DFT results

MnRu2As in P4/mmm by BEEF-vdW => N(E) within ~0.4 eV of E_F 0.609 states/eV per atom, spin polarization around the Fermi energy 55.04 %, highest spin magnetic moment among all atomic sites 3.294 μ_B
K2SCl4Br2(101) slab in I4/m, tetragonal, slab thickness = 22.7 Å by PBEsol+D3(BJ) => electron affinity (EA) 4.24 eV
TaW4Mo in P-3m1, trigonal by EAM (force field) => incompressibility 277 GPa
ZrTaIr6 in P4/mmm, neutral Zr-on-Ir antisite (site 1 of 2), 32-atom cell, from the pure elements by HSE06 (remark: doubtful: it includes the strain energy of another functional's geometry) => formation enthalpy 1.00 eV
AuO in P21/c by WC (remark: doubtful: the gap is so narrow that the bands may be crossed or inverted) => theoretical smallest direct gap 0.483 eV
WPt9In2 in P4/mmm, tetragonal, neutral vacancy on the Pt sublattice (V_Pt) (site 2 of 4), 24-atom supercell by r2SCAN => N(E) within ~0.4 eV of E_F 0.480 states/eV per atom
ordered Cs0.4Li0.6At(010) slab in C2/m, monoclinic, slab thickness = 4.8 Å by HSEsol => theoretical energy gap 4.38 eV
ordered GaAs0.5Sb0.5(100) slab in Pmn21, orthorhombic, slab thickness = 10.4 Å by HSE06 => electron affinity (EA) 3.88 eV
Ca3YIn12 in P4/mmm, tetragonal, neutral interstitial Ca (Ca_i), 32-atom supercell by BEEF-vdW => N(E) within ~0.4 eV of E_F 0.470 states/eV per atom
ZrTiTa2Si8 in Amm2, neutral Ti-on-Si antisite (next to 4 Si, 2 Ta and 2 Ti), 36-atom cell by r2SCAN => N(E) within ~0.4 eV of E_F 0.399 states/eV per atom
Chevrel-phase SrMo6S8, S-site Br (Br_S) (3-fold site), 1 in every 16 substituted by r2SCAN => cell parameter a 9.292 Å, unit-cell parameter c 11.71 Å, ⟨d⟩ from the doped site to its 3 NNs 2.582 Å, change in cell volume per atom 0.919 %
SrHOI in C2/m, Br substituting for I, 25% Br by HSE06 => theoretical largest gap near E_F 4.975 eV, theoretical energy gap between occupied and unoccupied states 4.975 eV
MgPd8(100) slab in I4/mmm, tetragonal, slab thickness = 12.4 Å by r2SCAN => nearest-neighbor distance averaged over all atoms 2.720 Å, film thickness t from the outermost nuclear positions 10.97 Å, min. internuclear distance 2.694 Å
SrSb2 in P21/m, Zr substituting for Sr, 1 in 8 by r²SCAN-L (remark: doubtful: it includes the strain energy of another functional's geometry) => energy of substitution 1.87 eV
NiAlNO in P4/nmm, tetragonal by PBEsol (remark: without LO-TO splitting) => top zone-centre optical mode 824 1/cm
TaTi5C4Si2 in P-3m1, trigonal, neutral vacancy on the Ti sublattice (V_Ti) (site 3 of 3), 48-atom supercell by PBEsol => N(E) within ~0.4 eV of E_F 0.334 states/eV per atom